Calculated properties

r2SCAN gives Al4Si [I4/m] a theoretical density of 2.94 g/cc, an energy above the lowest-energy combination of other phases of 119 meV atom⁻¹, a cohesive energy per atom of 3.70 eV atom⁻¹ and an electronic density of states at the Fermi level N(EF) of 0.40 per eV per atom.
r2SCAN predicts that lithium magnesium antimonide (LiMgSb) [F-43m] has a theoretical density of 3.99 g/cc, an energy above the lowest-energy combination of other phases of 255 meV atom⁻¹, a cohesive energy per atom of 2.39 eV atom⁻¹ and an electronic density of states at the Fermi level N(EF) of 0.17 per eV per atom.
r2SCAN predicts that Ba4H6O [P6_3mc] has a theoretical density of 4.09 g/cc, an energy above the lowest-energy combination of other phases of 20 meV atom⁻¹ and a cohesive energy per atom of 3.27 eV atom⁻¹.
r2SCAN gives Sc2Ni2Hg [Cmmm] a theoretical density of 7.96 g/cc, an energy above the lowest-energy combination of other phases of 22 meV atom⁻¹, a cohesive energy per atom of 4.04 eV atom⁻¹ and an electronic density of states at the Fermi level N(EF) of 0.67 per eV per atom.
r2SCAN predicts that zinc scandium chromium sulfide (ZnScCrS4) [Imma] has a theoretical density of 3.58 g/cc, an energy above the lowest-energy combination of other phases of 30 meV atom⁻¹ and a cohesive energy per atom of 4.40 eV atom⁻¹.
r2SCAN gives Sr2CuO2Cl [R-3m] a theoretical density of 3.99 g/cc, an energy above the lowest-energy combination of other phases of -1 meV atom⁻¹ and a cohesive energy per atom of 4.80 eV atom⁻¹.
r2SCAN+rVV10 predicts that InMoO4 [Cmmm] has a theoretical density of 6.37 g/cc, an energy above the lowest-energy combination of other phases of 30 meV atom⁻¹ and a cohesive energy per atom of 5.35 eV atom⁻¹.
r2SCAN+rVV10 gives the Hg-Tl compound Hg6Tl [R-3] a theoretical density of 12.97 g/cc, an energy above the lowest-energy combination of other phases of 0 meV atom⁻¹, a cohesive energy per atom of 1.00 eV atom⁻¹ and an electronic density of states at the Fermi level N(EF) of 0.18 per eV per atom.
r2SCAN gives Hf6CN5 [C2/m] a theoretical density of 13.58 g/cc, an energy above the lowest-energy combination of other phases of 11 meV atom⁻¹, a cohesive energy per atom of 7.60 eV atom⁻¹ and an electronic density of states at the Fermi level N(EF) of 0.25 per eV per atom.
r2SCAN+rVV10 gives indium osmium niobium oxide (In16OsNb15O48) [R3] a theoretical density of 5.54 g/cc, an energy above the lowest-energy combination of other phases of 130 meV atom⁻¹, a cohesive energy per atom of 5.86 eV atom⁻¹ and an electronic density of states at the Fermi level N(EF) of 0.07 per eV per atom.
r2SCAN predicts that sodium nickel oxide (NaNi3O5) [P2_1/m] has a theoretical density of 5.44 g/cc, an energy above the lowest-energy combination of other phases of 85 meV atom⁻¹ and a cohesive energy per atom of 4.41 eV atom⁻¹.
r2SCAN predicts that the La-Ni-Sn compound La2NiSn4 [Amm2] has a theoretical density of 7.30 g/cc, an energy above the lowest-energy combination of other phases of -2 meV atom⁻¹, a cohesive energy per atom of 4.37 eV atom⁻¹ and an electronic density of states at the Fermi level N(EF) of 0.43 per eV per atom.
r2SCAN predicts that the Pt-Cu compound Pt5Cu4 [I4/mmm] has a theoretical density of 16.44 g/cc, an energy above the lowest-energy combination of other phases of 56 meV atom⁻¹, a cohesive energy per atom of 5.01 eV atom⁻¹ and an electronic density of states at the Fermi level N(EF) of 0.55 per eV per atom.
r2SCAN+rVV10 gives the La-Zn-Al compound La3Zn9Al2 [Immm] a theoretical density of 6.53 g/cc, an energy above the lowest-energy combination of other phases of 54 meV atom⁻¹, a cohesive energy per atom of 2.89 eV atom⁻¹ and an electronic density of states at the Fermi level N(EF) of 0.51 per eV per atom.
r2SCAN predicts that OsSi7O16 [P1] has a theoretical density of 2.95 g/cc, an energy above the lowest-energy combination of other phases of 155 meV atom⁻¹ and a cohesive energy per atom of 6.21 eV atom⁻¹.
r2SCAN+rVV10 gives Na2MgBr2Cl2 [Cmmm] a theoretical density of 2.89 g/cc, an energy above the lowest-energy combination of other phases of 18 meV atom⁻¹ and a cohesive energy per atom of 3.34 eV atom⁻¹.
r2SCAN+D4 gives thorium carbide (Th4C3) [R-3m] (spin polarisation off) a theoretical density of 11.10 g/cc and an electronic density of states at the Fermi level N(EF) of 0.465 per eV per atom.
PBEsol gives gallium hafnium nitride (Ga2Hf5N3) [R-3m] a theoretical density of 12.42 g/cc, an energy above the lowest-energy combination of other phases of 18 meV atom⁻¹ and an electronic density of states at the Fermi level N(EF) of 0.32 per eV per atom.
r2SCAN+rVV10 gives yttrium nitride (Y4N3) [R-3m] a theoretical density of 5.48 g/cc, an energy above the lowest-energy combination of other phases of 20 meV atom⁻¹, a cohesive energy per atom of 6.26 eV atom⁻¹ and an electronic density of states at the Fermi level N(EF) of 0.22 per eV per atom.
r2SCAN+rVV10 predicts that PtZn15Sn16Sb16P16 [P1] has a theoretical density of 5.45 g/cc, an energy above the lowest-energy combination of other phases of 55 meV atom⁻¹, a cohesive energy per atom of 3.08 eV atom⁻¹ and an electronic density of states at the Fermi level N(EF) of 0.00 per eV per atom.
r2SCAN+rVV10 predicts that C6O2N4F6 [P2_1/c] has a theoretical density of 2.19 g/cc, an energy above the lowest-energy combination of other phases of 340 meV atom⁻¹ and a cohesive energy per atom of 5.00 eV atom⁻¹.
r2SCAN predicts that Ba3SrO4 [Pm-3m] has a theoretical density of 5.74 g/cc, an energy above the lowest-energy combination of other phases of 36 meV atom⁻¹ and a cohesive energy per atom of 5.17 eV atom⁻¹.
r2SCAN+D4 gives LaHg2 [P6/mmm] a theoretical density of 11.44 g/cc, an energy above the lowest-energy combination of other phases of -27 meV atom⁻¹ and an electronic density of states at the Fermi level N(EF) of 0.67 per eV per atom.
r2SCAN gives the Zr-Zn compound Zr2Zn [I4/mmm] a theoretical density of 6.72 g/cc, an energy above the lowest-energy combination of other phases of 18 meV atom⁻¹, a cohesive energy per atom of 4.48 eV atom⁻¹ and an electronic density of states at the Fermi level N(EF) of 0.94 per eV per atom.
r2SCAN+rVV10 gives magnesium cadmium telluride (MgCd4Te5) [R3m] a theoretical density of 5.37 g/cc, an energy above the lowest-energy combination of other phases of 1 meV atom⁻¹ and a cohesive energy per atom of 2.58 eV atom⁻¹.
r2SCAN predicts that RuZn8Ge7As12P4 [P1] has a theoretical density of 5.16 g/cc, an energy above the lowest-energy combination of other phases of 64 meV atom⁻¹ and a cohesive energy per atom of 3.13 eV atom⁻¹.
r2SCAN+U predicts that magnesium nickel vanadium oxide (Mg24Ni7VO32) [Pm-3m] has a theoretical density of 4.36 g/cc and an energy above the lowest-energy combination of other phases of 17 meV atom⁻¹.
r2SCAN predicts that the Ti-Ta-Mo compound TiTa2Mo [F-43m] has a theoretical density of 12.39 g/cc, an energy above the lowest-energy combination of other phases of 127 meV atom⁻¹, a cohesive energy per atom of 6.51 eV atom⁻¹ and an electronic density of states at the Fermi level N(EF) of 1.48 per eV per atom.
r2SCAN gives lanthanum ruthenium silicide (LaRuSi2) [P2_1/m] a theoretical density of 6.42 g/cc, an energy above the lowest-energy combination of other phases of -25 meV atom⁻¹, a cohesive energy per atom of 5.77 eV atom⁻¹ and an electronic density of states at the Fermi level N(EF) of 0.42 per eV per atom.
r2SCAN predicts that zinc tin sulfide (Zn2SnS4) [I-42m] has a theoretical density of 3.97 g/cc, an energy above the lowest-energy combination of other phases of 42 meV atom⁻¹ and a cohesive energy per atom of 3.30 eV atom⁻¹.
r2SCAN gives Al2CS [P-4m2] a theoretical density of 2.68 g/cc and a cohesive energy per atom of 5.11 eV atom⁻¹.
r2SCAN+rVV10 predicts that terbium bismuth telluride (Tb4Bi3Te) [I4/mmm] has a theoretical density of 9.44 g/cc, an energy above the lowest-energy combination of other phases of -1 meV atom⁻¹ and an electronic density of states at the Fermi level N(EF) of 0.25 per eV per atom.